| crystal | symmetry | system | functional | remark | result |
|---|---|---|---|---|---|
| In9Ni2K | P6/mmm | r2SCAN structure | DFT-PBEsol | - | Sharvin conductance per unit area through the (0001) plane 0.382 ×10¹⁵ S/m²; Sharvin conductance per unit area through the (10-10) plane 0.298 ×10¹⁵ S/m²; Sharvin conductance per unit area through the (11-20) plane 0.296 ×10¹⁵ S/m²; Sharvin conductance per unit area through the (10-11) plane 0.378 ×10¹⁵ S/m² |
| LuPd2Ge | Pnma | r2SCAN structure, axes c < b < a | DFT-PBEsol | - | Sharvin conductance per unit area through the (001) plane 0.199 ×10¹⁵ S/m²; Sharvin conductance per unit area through the (100) plane 0.200 ×10¹⁵ S/m²; Sharvin conductance per unit area through the (010) plane 0.314 ×10¹⁵ S/m²; Sharvin conductance per unit area through the (110) plane 0.255 ×10¹⁵ S/m²; Sharvin conductance per unit area through the (101) plane 0.206 ×10¹⁵ S/m²; Sharvin conductance per unit area through the (011) plane 0.237 ×10¹⁵ S/m² |
| CdTi2 | I4/mmm | r2SCAN structure | hybrid DFT (HSE06) | - | Sharvin conductance per unit area through the (001) plane 0.214 ×10¹⁵ S/m²; Sharvin conductance per unit area through the (100) plane 0.342 ×10¹⁵ S/m²; Sharvin conductance per unit area through the (110) plane 0.368 ×10¹⁵ S/m²; Sharvin conductance per unit area through the (101) plane 0.341 ×10¹⁵ S/m²; Sharvin conductance per unit area through the (111) plane 0.368 ×10¹⁵ S/m² |
| TiRh3 | Pm-3m | - | TASK | not checked against measurements | Sharvin conductance per unit area through the (001) plane 1.08 ×10¹⁵ S/m²; Sharvin conductance per unit area through the (110) plane 1.07 ×10¹⁵ S/m²; Sharvin conductance per unit area through the (111) plane 1.10 ×10¹⁵ S/m²; orientation-averaged ballistic conductance per unit area 1.08 ×10¹⁵ S/m² |
| zirconium digermanide | Cmcm | r2SCAN structure, axes c < a < b | LAK | - | Sharvin conductance per unit area through the (001) plane 0.374 ×10¹⁵ S/m²; Sharvin conductance per unit area through the (100) plane 0.348 ×10¹⁵ S/m²; Sharvin conductance per unit area through the (010) plane 0.173 ×10¹⁵ S/m²; Sharvin conductance per unit area through the (110) plane 0.341 ×10¹⁵ S/m²; Sharvin conductance per unit area through the (101) plane 0.344 ×10¹⁵ S/m²; Sharvin conductance per unit area through the (011) plane 0.367 ×10¹⁵ S/m² |
| TiP2 | Pnma | r2SCAN structure, axes b < a < c | hybrid DFT (HSE06) | - | Sharvin conductance per unit area through the (111) plane 0.189 ×10¹⁵ S/m² |
| Bi3Ba4 | I-43d | r2SCAN structure | LAK | without dispersion, so weakly bound layers or chains may lie too far apart | Sharvin conductance per unit area through the (001) plane 0.172 ×10¹⁵ S/m²; Sharvin conductance per unit area through the (110) plane 0.167 ×10¹⁵ S/m²; Sharvin conductance per unit area through the (111) plane 0.167 ×10¹⁵ S/m² |
| PbMgCa | Pnma | r2SCAN structure, axes b < a < c | DFT-PBEsol | its Fermi surface is small, so slight doping could change this greatly | Sharvin conductance per unit area through the (001) plane 0.0546 ×10¹⁵ S/m²; Sharvin conductance per unit area through the (100) plane 0.0364 ×10¹⁵ S/m²; Sharvin conductance per unit area through the (010) plane 0.0496 ×10¹⁵ S/m²; Sharvin conductance per unit area through the (110) plane 0.0475 ×10¹⁵ S/m²; Sharvin conductance per unit area through the (101) plane 0.0490 ×10¹⁵ S/m²; Sharvin conductance per unit area through the (011) plane 0.0498 ×10¹⁵ S/m² |